Computed values

With r2SCAN, we obtain for Ca₅Pt₃ (space group I4/mcm) a volume of 25.2 Å³ per atom. With r2SCAN+rVV10, we obtain for HgZn₃O₄ (space group C2) a volume of 12.9 Å³ per atom. With r2SCAN, we obtain for Y2AgAuO4 (space group P-6m2) a volume of 16.5 Å³ per atom. With r2SCAN, we obtain for FeCoSb (space group I4/m) a volume of 17.9 Å³ per atom. Calculations on FeRhAl₂ (space group I4/mmm) with r2SCAN yield a volume of 13.0 Å³ per atom. Calculations on Li8Hf3TiN8 (space group P3m1) with r2SCAN yield a volume of 9.6 Å³ per atom. With r2SCAN, we obtain for WOs₃Ir₃ (space group P6₃/m) a volume of 14.3 Å³ per atom. Calculations on Be₂TeSe (space group Pca2₁) with r2SCAN+rVV10 yield a volume of 19.6 Å³ per atom.